Simulation summary

When the iron–fluorine complex (Fe_Ga–F_O) in beta-gallia (charge +1, spin 5/2, on the O site with 3 Ga at a mean 1.91 Å and the Ga site with 6 O at a mean 2.00 Å, about C1 symmetry, nucleus: Fe with 5 O at 1.93 to 2.10 Å and 1 F at 2.19 Å, part of the defect and with the most spin) is calculated with DD-PBE0 on HSE06 geometries (remark: transition-metal guests' couplings missed their lab check; the orbital term is left out, and may be large), the A_iso(⁵⁷Fe) is -20.2 MHz and the iron-57 axial hyperfine constant (A∥ − A_iso)/2 is 0.14 MHz.